{"compound": "Co3VSe4", "space_group": "P-43m, No. 215", "system": "As atom occupying a Se lattice site (As_Se), x_As = 12.5%", "method": "BEEF-vdW", "calculated energy gap between occupied and unoccupied states [eV]": 0.000}
{"compound": "Sn5Pd2Mg4", "space_group": "P2/m, No. 10", "system": "neutral interstitial Mg (Mg_i), 33-atom simulation cell, with respect to the elemental phases", "method": "GGA-PBEsol", "formation energy E_f [eV]": 0.85}
{"compound": "Au4TiMg(1 0 1) slab", "space_group": "P4/mmm, No. 123", "system": "slab thickness = 12.7 Å", "method": "HSE", "work function φ [eV]": 4.54}
{"compound": "Al3P2As", "space_group": "P-4m2, No. 115", "system": "neutral Al vacancy defect (VAl) (site 4 of 4), 48-atom simulation cell, with respect to the elemental phases", "method": "rSCAN", "remark": "doubtful: it includes the strain energy of another functional's geometry", "formation energy E_f [eV]": 4.45}
{"compound": "ZrHf2SiC4", "space_group": "P3m1, No. 156", "method": "r²SCAN", "unit-cell parameter a [Å]": 3.506, "c-axis lattice parameter [Å]": 10.98}
{"compound": "CdKFr2F6", "space_group": "I4/m, No. 87", "system": "O atom occupying a F lattice site (OF) (site 1 of 2), 1 out of 18", "method": "HSE", "remark": "doubtful: it includes the strain energy of another functional's geometry", "ΔE_sub [eV]": 3.81}
{"compound": "antiperovskite MgCo3C", "space_group": "Pm-3m", "method": "WC", "DOS within ~0.4 eV of EF [states/eV per atom]": 0.911, "spin polarization near the Fermi level [%]": -27.28, "max. atomic spin moment ms [μ_B]": 0.394}
{"compound": "Ge4SeTe3", "space_group": "P2/c, No. 13", "method": "HSEsol", "calculated energy band gap [eV]": 0.67}
{"compound": "Cd3AsI3", "space_group": "Pm, No. 6", "system": "Sn atom occupying an As lattice site (SnAs), 1 out of 4", "method": "r²SCAN", "ΔE_sub [eV]": 1.75}
{"compound": "CaScPt2Al", "space_group": "I-4m2", "method": "HSE12", "DOS within ~0.4 eV of EF [states/eV per atom]": 0.379}
{"compound": "AlTlLi2Se4", "space_group": "I-4, No. 82", "system": "neutral Li vacancy defect (VLi) (site 1 of 2), 32-site supercell", "method": "r2SCAN+D4", "total spin magnetic moment of the cell [μ_B]": 1, "max. atomic spin moment ms [μ_B]": 0.129}
{"compound": "NiPtBi2", "space_group": "P-3m1", "system": "(11-20) surface, 4.3 Å film", "method": "N12", "remark": "doubtful", "work function φ [eV]": 3.38}
{"compound": "IrGe", "space_group": "Pnma", "system": "(100) surface, 11.1 Å film", "method": "DFT-LDA", "work function φ [eV]": 5.04}
{"compound": "NiZrGe(10-10) slab", "space_group": "P63mc, No. 186", "system": "slab thickness = 10.6 Å", "method": "HSEsol", "remark": "doubtful: it includes the strain energy of another functional's geometry", "surface energy per unit area [J/m2]": 2.59}
{"compound": "InIrO4", "space_group": "P21/c, No. 14", "method": "MS0", "DOS within ~0.4 eV of EF [states/eV per atom]": 0.490}
{"compound": "Cu4PdNb", "space_group": "F-43m, No. 216", "method": "SOGGA", "DOS within ~0.4 eV of EF [states/eV per atom]": 0.533}
{"compound": "MgBa2As2", "space_group": "Ibam, No. 72", "system": "Te atom occupying an As lattice site (TeAs), 1 out of 12", "method": "r2SCAN+D3(BJ)", "calculated largest energy gap near the Fermi level [eV]": 1.052, "calculated energy gap between occupied and unoccupied states [eV]": 0.000}
{"compound": "AuSb2F12", "space_group": "P-1, No. 2", "system": "neutral interstitial Cu atom (Cu_i), 30-atom simulation cell, with respect to the elemental phases", "method": "r²SCAN", "remark": "doubtful: it includes the strain energy of another functional's geometry", "formation energy E_f [eV]": -1.22}
{"compound": "Al2Ag5(10-11) slab", "space_group": "R-3m, No. 166", "system": "slab thickness = 7.5 Å", "method": "r²SCAN", "remark": "doubtful: the cells may differ in a second way, such as a distortion that only some of them made, so their differences needn't come from the stated change", "work function φ [eV]": 4.29}
{"compound": "TiRh4Zn2Al", "space_group": "P4/mmm", "system": "neutral Ti vacancy, 32-atom cell, from the pure elements", "method": "r²SCAN", "formation energy E_f [eV]": 4.53}
{"compound": "Au3Pt12V", "space_group": "P4/mmm, No. 123", "system": "neutral Pt vacancy defect (Va_Pt) (site 1 of 5), 32-atom simulation cell, with respect to the elemental phases", "method": "GGA-PBEsol", "formation energy E_f [eV]": 1.67}
{"compound": "Ga2Sc2La", "space_group": "I4/mmm, No. 139", "system": "Nb atom occupying a Sc lattice site (NbSc), 1 out of 10", "method": "PET-OMat-S (machine-learned potential)", "ΔE_sub [eV]": 0.70}
{"compound": "IrSc3O6", "space_group": "R-3, No. 148", "method": "mBJ", "calculated largest energy gap near the Fermi level [eV]": 3.030, "calculated energy gap between occupied and unoccupied states [eV]": 3.030}
{"compound": "Pd9VNb2", "space_group": "P4/mmm, No. 123", "system": "neutral Nb vacancy defect (Va_Nb), 24-atom simulation cell, with respect to the elemental phases", "method": "r²SCAN", "remark": "doubtful", "formation energy E_f [eV]": 1.48}
{"compound": "TiNiLa2O6", "space_group": "R-3, No. 148", "method": "HSE", "remark": "not the ground state", "calculated energy band gap [eV]": 4.25}
{"compound": "Ni2Co3(11-20) slab", "space_group": "R-3m, No. 166", "system": "slab thickness = 3.7 Å", "method": "GGA-PBEsol", "work function φ [eV]": 4.56}
{"compound": "cinnabar-type mercury(II) selenide", "system": "Nb atom occupying a Hg lattice site (NbHg), 1 out of 12", "method": "rev-vdW-DF2", "unit-cell parameter a [Å]": 4.192, "c-axis lattice parameter [Å]": 10.03, "mean dopant-site bond length (CN = 2) [Å]": 2.578, "relative variation of the volume per atom [%]": -3.270}
{"compound": "PtNiO3", "space_group": "R-3, No. 148", "method": "GGA-PBEsol", "remark": "not the ground state", "max. atomic spin moment ms [μ_B]": 1.470}
{"compound": "YTe2(1 0 0) slab", "space_group": "P4/nmm, No. 129", "system": "slab thickness = 11.0 Å", "method": "optPBE-vdW", "calculated energy band gap [eV]": 0.00}
{"compound": "CrVNbWC3", "space_group": "Pm, No. 6", "method": "HSEsol", "calculated energy band gap [eV]": 0.00}
{"compound": "AlY2LaC", "space_group": "P2/m, No. 10", "system": "Ba atom occupying a La lattice site (BaLa), 1 out of 6", "method": "r2SCAN+SOC", "remark": "doubtful: it includes the strain energy of another functional's geometry", "ΔE_sub [eV]": 1.84}
{"compound": "Bi2AsS(11-20) slab", "space_group": "R-3m, No. 166", "system": "slab thickness = 6.0 Å", "method": "DFT-LDA", "work function φ [eV]": 4.70}